Computed values

Crystal  System  Method  Remark  Result
dissociation of adsorbed N2O to adsorbed N2 and O on Mo(110) with 2.3 preadsorbed acetylacetonate ligands per nm²  1.75 nm² cell, acac: acetylacetonate  harmonic transition-state theory on r2SCAN+rVV10//rev-vdW-DF2  the same calculation in rev-vdW-DF2 missed its lab check on clean surfaces' barriers; the layer rearranges into a higher form than its reference, and a lower one may exist; an adsorbed state may be short-lived; it may split as it lands; the layer has a lower arrangement that the search missed  log10 k_fwd (s⁻¹) at 200 °C 12.6; log10 k_fwd (s⁻¹) at 300 °C 12.7; log10 k_fwd (s⁻¹) at 400 °C 12.8
the reaction CH3C(CH3)NCCH3* → CH3C(CH2)NCCH3* + H* on Al/Cu-terminated θ-CuAl2(101)  -  harmonic transition-state theory on r2SCAN+rVV10//rev-vdW-DF2  the same calculation in rev-vdW-DF2 missed its lab check on barriers  log10 k_fwd (s⁻¹) at 200 °C 5.7; log10 k_fwd (s⁻¹) at 300 °C 6.9; log10 k_fwd (s⁻¹) at 400 °C 7.8; log10 of the reverse rate constant in s⁻¹ at 300 °C, per site at unit coverages 4.7
H atom transfer from adsorbed CH3N(CH2)CH3 to the Al-terminated NiAl(100) surface, leaving CH3N(CH2)CH2*  -  harmonic transition-state theory on RPBE//rev-vdW-DF2  -  log10 k_fwd (s⁻¹) at 200 °C 1.1; log10 k_fwd (s⁻¹) at 300 °C 3.1; log10 k_fwd (s⁻¹) at 400 °C 4.5; log10 of the reverse rate constant in s⁻¹ at 300 °C, per site at unit coverages -2.2
*NH3 → *NH2 + *H on CO*-precovered Ru(0001), 9.8 CO* nm⁻²  supercell area of 1.02 nm²  harmonic transition-state theory on r2SCAN+rVV10//rev-vdW-DF2  the same calculation in rev-vdW-DF2 missed its lab check on clean surfaces' barriers  log10 k_fwd (s⁻¹) at 200 °C -3.5; log10 k_fwd (s⁻¹) at 300 °C -0.6; log10 k_fwd (s⁻¹) at 400 °C 1.5; log10 of the reverse rate constant in s⁻¹ at 300 °C, per site at unit coverages 2.2
reaction Ir(cyclo[C(CHCH3)CHCHCHCH])(cod)* → Ir(cod)* + cyclo[C(CHCH3)CHCHCHCH]* on Al/Ir-terminated IrAl(110)  cod: 1,5-cyclooctadiene  harmonic transition-state theory on RPBE//rev-vdW-DF2  an adsorbate's ring lies on the surface, and has nearly left its metal  log10 k_fwd (s⁻¹) at 200 °C 12.9; log10 k_fwd (s⁻¹) at 300 °C 13.0; log10 k_fwd (s⁻¹) at 400 °C 13.1
reaction Ir(MeCp)(chd)* → Ir(cyclo[CH2CHCHCHCHCH])(MeCp)* + H* on Ir(211) precovered with 1.6 (MeCp) per nm²  1.82 nm² cell, chd: 1,3-cyclohexadiene  harmonic transition-state theory on rev-vdW-DF2  this method missed its lab check on clean surfaces' barriers; an adsorbate's ring lies on the surface, and has nearly left its metal; may be too fast, as any rise to the separated fragments isn't counted  log10 k_fwd (s⁻¹) at 200 °C 4.2; log10 k_fwd (s⁻¹) at 300 °C 5.7; log10 k_fwd (s⁻¹) at 400 °C 6.8
Cl atom transfer from adsorbed SiCl2F to the Si-terminated Mo5Si3(110) surface, leaving SiClF*  -  harmonic transition-state theory on r2SCAN+rVV10//rev-vdW-DF2  the same calculation in rev-vdW-DF2 missed its lab check on barriers  log10 k_fwd (s⁻¹) at 200 °C 9.5; log10 k_fwd (s⁻¹) at 300 °C 10.1; log10 k_fwd (s⁻¹) at 400 °C 10.5; log10 of the reverse rate constant in s⁻¹ at 300 °C, per site at unit coverages 3.4
reaction Rh(acac)(cod)* → Rh(cyclo[CCH2CH2CHCHCH2CH2CH])(acac)* + H* on Rh(211) precovered with 7.3 CO per nm²  1.78 nm² cell, acac: acetylacetonate, cod: 1,5-cyclooctadiene  harmonic transition-state theory on optB88-vdW//rev-vdW-DF2  the same calculation in rev-vdW-DF2 missed its lab check on clean surfaces' barriers; may be too fast, as any rise to the separated fragments isn't counted  log10 k_fwd (s⁻¹) at 200 °C 4.0; log10 k_fwd (s⁻¹) at 300 °C 5.4; log10 k_fwd (s⁻¹) at 400 °C 6.5; log10 of the reactive uptake coefficient at 300 °C, excluding site blocking by the layer 0.0
SiH2Cl2* dissociation to SiH2Cl* + Cl* over Si-precovered, Si-terminated NiSi2(111) (15.6 adatoms/nm²)  supercell area of 1.15 nm²  harmonic transition-state theory on optB88-vdW//rev-vdW-DF2  the same calculation in rev-vdW-DF2 missed its lab check on clean surfaces' barriers  log10 k_fwd (s⁻¹) at 200 °C 5.9; log10 k_fwd (s⁻¹) at 300 °C 7.0; log10 k_fwd (s⁻¹) at 400 °C 7.7; log₁₀ of the surface reaction probability per collision from the gas phase at 300 °C -5.6
dissociation of adsorbed AlCl into adsorbed Al and adsorbed Cl on Al/Ru-terminated RuAl(110)  -  harmonic transition-state theory on rev-vdW-DF2  this method missed its lab check on barriers  log10 k_fwd (s⁻¹) at 200 °C 5.6; log10 k_fwd (s⁻¹) at 300 °C 6.8; log10 k_fwd (s⁻¹) at 400 °C 7.6; log10 of the reverse rate constant in s⁻¹ at 300 °C, per site at unit coverages 10.2; log₁₀ of the surface reaction probability per collision from the gas phase at 300 °C 0.0
the reaction SiHCl3* → SiCl3* + H* on Co/Si-terminated CoSi(100) precovered with 2.6 acac per nm²  1.56 nm² cell, acac: acetylacetonate  harmonic transition-state theory on RPBE//rev-vdW-DF2  a lower path may have been missed; DFT didn't follow the whole path; may be too fast, as any rise to the separated fragments isn't counted; the reactant is unbound in this method, so this means little  log10 k_fwd (s⁻¹) at 200 °C -2.9; log10 k_fwd (s⁻¹) at 300 °C -0.4; log10 k_fwd (s⁻¹) at 400 °C 1.3
reaction Co(tmeda)Cl2* + Si* → Co(tmeda)Cl* + SiCl* on Co/Si-terminated CoSi2(110)  tmeda: tetramethylethylenediamine  harmonic transition-state theory on rev-vdW-DF2  this method missed its lab check on barriers  log10 of the forward rate constant in s⁻¹ at 200 °C, per site at unit coverages 7.2; log10 of the forward rate constant in s⁻¹ at 300 °C, per site at unit coverages 8.2; log10 of the forward rate constant in s⁻¹ at 400 °C, per site at unit coverages 8.9; log10 of the reverse rate constant in s⁻¹ at 300 °C, per site at unit coverages -1.5
CoH(PF3)3(ads) → CoH(PF3)2(ads) + PF3(ads) on Co(0001)  -  harmonic transition-state theory on r2SCAN+rVV10//rev-vdW-DF2  the same calculation in rev-vdW-DF2 missed its lab check on barriers  log10 k_fwd (s⁻¹) at 200 °C 6.6; log10 k_fwd (s⁻¹) at 300 °C 7.6; log10 k_fwd (s⁻¹) at 400 °C 8.4; log10 of the reverse rate constant in s⁻¹ at 300 °C, per site at unit coverages 6.9
the reaction AlH3(N(CH3)3)* → AlH3* + N(CH3)3* on Al-terminated γ-TiAl(110) precovered with 17.5 Al per nm²  1.37 nm² cell  harmonic transition-state theory on RPBE//rev-vdW-DF2  may be too fast, as any rise to the separated fragments isn't counted  log10 k_fwd (s⁻¹) at 200 °C 5.7; log10 k_fwd (s⁻¹) at 300 °C 7.1; log10 k_fwd (s⁻¹) at 400 °C 8.0; log₁₀ of the surface reaction probability per collision from the gas phase at 300 °C -6.4
the reaction SiH4* + Cl* → SiH3* + HCl* on Ni-terminated δ-Ni2Si(100) (axes b < a < c) precovered with 5.7 Cl per nm²  1.05 nm² cell  harmonic transition-state theory on rev-vdW-DF2  this method missed its lab check on clean surfaces' barriers; the barrier may be too high, as the path starts above the reactants' lowest state  log10 of the forward rate constant in s⁻¹ at 200 °C, per site at unit coverages -2.4; log10 of the forward rate constant in s⁻¹ at 300 °C, per site at unit coverages 0.4; log10 of the forward rate constant in s⁻¹ at 400 °C, per site at unit coverages 2.4
elementary step CH3CH2CH* → CH3CH2C* + H* at the Si/Ti-terminated (0001) surface of Ti5Si3  -  harmonic transition-state theory on RPBE//rev-vdW-DF2  the program warned about an electronic state  log10 k_fwd (s⁻¹) at 200 °C 8.4; log10 k_fwd (s⁻¹) at 300 °C 9.1; log10 k_fwd (s⁻¹) at 400 °C 9.7; log10 of the reverse rate constant in s⁻¹ at 300 °C, per site at unit coverages -0.2